Calculated properties

gas-phase reaction RuCp2 + H2 → RuCpH + CpH / transition-state theory on CCSD(T)//PBE0-D3(BJ) (remark: not checked against measurements; the saddle lies below the separated products; oxidative addition wasn't searched) / log10 k_eff (s⁻¹) per molecule at 100 Pa co-reactant pressure and 200 °C -29.4 / log10 k_eff (s⁻¹) per molecule at 100 Pa co-reactant pressure and 300 °C -22.3 / log10 k_eff (s⁻¹) per molecule at 100 Pa co-reactant pressure and 400 °C -17.3
the gas-phase dissociative electron attachment e⁻ + PtO(OH)2 → Pt(OH)2 + O⁻ / r2SCAN-D4//ωB97X-D3(BJ) (remark: not checked against measurements; a ground state's spin is unsure) / 0 K thermochemical limit for the reaction 1.99 eV
the first transition state in the aqueous cleavage of the Si-N bond of Si(OH)3-NH2 (a cluster model of silicon nitride) by water (helped by F⁻), 3 further explicit waters, etchant at 1 mol/L, associative path; at this point: Si-O forms / B3LYP-D4/C-PCM / r(Si–N_leaving) 1.920 Å / unsigned wavenumber of the imaginary mode 134 cm⁻¹ / r(Si–O, forming) 2.202 Å / ∠(incoming group···central atom–leaving group) 172 degrees
monoclinic hafnium(IV) oxide in P2_1/c, No. 14, Mo_Hf center, charge -3, spin 1/2, about C1 symmetry, nucleus: O with 3 Hf at 2.09 to 2.19 Å and 1 Mo at 2.17 Å, 2.17 Å from the atom with the most spin / r2SCAN on HSE06 geometries (remark: this charge is never the stable one) / ¹⁷O C_Q -1.42 MHz / net spin within the atom's Voronoi cell 0.035 electrons
splitting of adsorbed cyclo[CH(SiCl)CHCHCHCH] into adsorbed Cp and adsorbed SiCl on the Si-terminated (10-12) facet of TaSi2 / r2SCAN+rVV10//rev-vdW-DF2 (remark: not checked against measurements) / ΔE_rxn (species adsorbed separately) -0.14 eV
gas-phase reaction SbMe2I → SbMe2 + I / a collision-limit estimate on ωB97M-V//PBE0-D3(BJ) (remark: not checked against measurements) / log10 of the upper-bound first-order rate constant (s⁻¹) in the high-pressure limit at 200 °C -8.1 / log10 of the upper-bound first-order rate constant (s⁻¹) in the high-pressure limit at 300 °C -3.9 / log10 of the upper-bound first-order rate constant (s⁻¹) in the high-pressure limit at 400 °C -0.9
O vacancy decorated with 2 H atoms close to the a-Al2O3/bixbyite-In2O3(001) interface, distance to interface 1: 2.4 Å, bixbyite In2O3 side / DFT-HSE06 (remark: one site in one model; the passivant doesn't stay bonded at the defect; a nearby site is lower; a lower state of another sort isn't counted; its depth differs with its charge; not checked against measurements) / reaction energy ΔE for passivation with a reservoir of H2 molecules and the Fermi level in the middle of the bixbyite In2O3 band gap (exothermic if ΔE < 0) -2.26 eV
CrO2F⁺ formation from gas-phase CrO2F2 (e⁻ + CrO2F2 → CrO2F⁺ + F + 2e⁻) / PBE0-D3(BJ)//ωB97X-D3(BJ) (remark: not checked against measurements) / 0 K thermochemical limit for the reaction 15.28 eV
abstraction reaction TaBr5 + H → TaBr4 + HBr in the gas phase / transition-state theory with Eckart tunneling on ωB97M-V//ωB97X-D3(BJ) (remark: not checked against measurements; strong spin-orbit coupling is left out) / base-10 logarithm of the limiting high-pressure rate constant k_∞ in cm³ molecule⁻¹ s⁻¹ at 100 °C -12.2 / base-10 logarithm of the limiting high-pressure rate constant k_∞ in cm³ molecule⁻¹ s⁻¹ at 200 °C -11.7 / base-10 logarithm of the limiting high-pressure rate constant k_∞ in cm³ molecule⁻¹ s⁻¹ at 300 °C -11.4 / base-10 logarithm of the limiting high-pressure rate constant k_∞ in cm³ molecule⁻¹ s⁻¹ at 400 °C -11.1
Al(iPr-amd)Cl adsorbed on Al/Co-terminated CoAl(110), iPr-amd: N,N'-diisopropylacetamidinate / rev-vdW-DF2 (remark: the program warned about an electronic state) / net Bader charge of the adsorbate 0.50 e / work function shift on adsorption at 1 adsorbate per 1.6 nm² -1.01 eV / highest harmonic wavenumber of the adsorbate 3067 cm⁻¹
platinum dialuminide (PtAl2) in Fm-3m, No. 225, N_i center, N2 partial pressure of 1 bar, provided no compound precipitates / DFT-r2SCAN (remark: not checked against measurements; a lower, broken-up form of the interstitial isn't counted) / log₁₀ c_eq (dissolved N atoms per host atom, T = 100 °C) -20.2 / log₁₀ c_eq (dissolved N atoms per host atom, T = 400 °C) -13.0 / log₁₀ c_eq (dissolved N atoms per host atom, T = 800 °C) -9.6
wurtzite GaN in P63mc, Re on Ga's site, net spin 1 μB at charge +1 and 0 μB at charge 0 / DFT-r2SCAN (remark: one charge would lose its carrier to a band) / generalized coordinate change ΔQ, charge states +1/0 1.61 amu^½ Å / largest atomic displacement between the +1 and 0 charge states 0.09 Å